First-principles data

Calculations on YPd2Sn (space group Fm-3m) with r2SCAN meta-GGA (remark: without LO-TO splitting) yield a highest zone-center phonon of 171 cm⁻¹.
With DFT (PBEsol), we obtain for Y2CuAu (space group #225) a lowest optical phonon at the zone centre (negative if imaginary) of 60.86 cm⁻¹.
With r²SCAN-L, we obtain for Zr3C2N (space group #139) a density of states within about 0.2 eV of the Fermi level of 0.221 states/eV per atom.
With DFT (PBEsol), we obtain for ordered BaMg0.5Cd1.5Ge2 (space group #21) (biaxially strained by -0.5% in the (001) plane) an energy relative to the unstrained cell of 0.255 meV/atom and a mean in-plane stress, positive in tension of -0.455 GPa.
Calculations on MgAl2Se4 (space group #121) (biaxially strained by +1.5% in the (001) plane) with DFT-LDA yield a computed band gap of 1.98 eV.
Calculations on ordered Cd0.2Hg0.4Zn0.4Se (space group #160) (biaxially strained by +1.2% in the (0001) plane) with r²SCAN+D4 yield an energy relative to the unstrained cell of 2.110 meV/atom and a mean in-plane stress, positive in tension of 1.064 GPa.
With PET-OMAD-S (machine-learned potential), we obtain for ordered PdNi2Zn0.5Cd2.5 (space group #139) (remark: without LO-TO splitting) a highest zone-center phonon of 232 cm⁻¹.
Calculations on NiAl4 (space group #166) with EAM (force field) yield a volume of 15.6 Å³ per atom.
Calculations on ScNaTe2 (space group #164) with vdW-DF2 yield a volume of 31.3 Å³ per atom.
With HSE06 hybrid DFT, we obtain for Cd7Sn (space group #225) (remark: without LO-TO splitting) a highest zone-center phonon of 125 cm⁻¹.
With DFT (PBEsol), we obtain for BaGa3In (space group #42) a density of states within about 0.4 eV of the Fermi level of 0.297 states/eV per atom.
Calculations on CsSbCl6 (space group R-3) (-1.2% biaxial strain in the (0001) plane) with DFT (PBEsol) yield an energy relative to the unstrained cell of 0.431 meV/atom and a mean in-plane stress, positive in tension of -0.200 GPa.